Simulation summary

pristine W(110), pentakis(dimethylamido)tantalum adsorbed on a full inhibitor layer of aniline (bound by aniline → C6H6N* + ½ H2; 2.7 per nm²), less one molecule per cell,, in-plane cell area 1.48 nm², pressure of the gas 10 Pa | transition-state theory on optB88-vdW//r2SCAN+rVV10 (remark: not checked against measurements; with estimated vibrations) | log10 of the equilibrium fractional coverage of the molecular (non-dissociated) precursor state at 250 °C, ignoring its reactions -4.7
amorphous SiO2 with 4.1 OH per nm², hydridodimethylaluminium adsorbed on a full inhibitor layer of (dimethylamino)trimethylsilane (bound by SiMe3(NMe2) + H* → SiC3H9* + C2H7N; 2.8 per nm²), less one molecule per cell,, 1.45 nm² cell, gas at 10 Pa | transition-state theory on HSE06-D3(BJ)//r2SCAN+rVV10 (remark: not checked against measurements; one patch of a glass that a learned potential made; the slab has a lower form; with estimated vibrations) | log10 of the equilibrium fractional coverage of the molecular (non-dissociated) precursor state at 250 °C, ignoring its reactions -5.5
amorphous HfO2 with 6.7 OH per nm², (cyclopentadienyl)tris(dimethylamido)hafnium adsorbed on a full inhibitor layer of 1-octanethiol (bound by OctSH + OH* → C8H17S* + H2O; 4.2 per nm²), 1.19 nm² cell, gas at 10 Pa | transition-state theory on optB88-vdW//r2SCAN+rVV10 (remark: not checked against measurements; one patch of a glass that a learned potential made; with estimated vibrations) | log10 of the equilibrium fractional coverage of the molecular (non-dissociated) precursor state at 250 °C, ignoring its reactions -6.7
(111)-oriented TiN terminated by a full monolayer of NH instead of the next plane of nitrogen, tetrakis(tert-butoxo)hafnium adsorbed, in-plane cell area 1.47 nm², pressure of the gas 10 Pa | transition-state theory on rev-vdW-DF2//r2SCAN+rVV10 (remark: not checked against measurements) | log10 of the equilibrium fractional coverage of the molecular (non-dissociated) precursor state at 250 °C, ignoring its reactions -8.4
pristine Ru(0001), triisobutylaluminium adsorbed on a full inhibitor layer of aniline (bound by aniline → C6H6N* + ½ H2; 1.9 per nm²), in-plane cell area 1.57 nm², pressure of the gas 10 Pa | transition-state theory on r2SCAN+rVV10 (remark: not checked against measurements; with estimated vibrations) | log10 of the equilibrium fractional coverage of the molecular (non-dissociated) precursor state at 250 °C, ignoring its reactions 0.0
pristine Cu(110), MoO2Cl2 adsorbed on a full inhibitor layer of aniline (bound by aniline → C6H6N* + ½ H2; 3.7 per nm²), less one molecule per cell,, in-plane cell area 1.08 nm², pressure of the gas 10 Pa | transition-state theory on rev-vdW-DF2//r2SCAN+rVV10 (remark: not checked against measurements; with estimated vibrations) | log10 of the equilibrium fractional coverage of the molecular (non-dissociated) precursor state at 400 °C, ignoring its reactions 0.0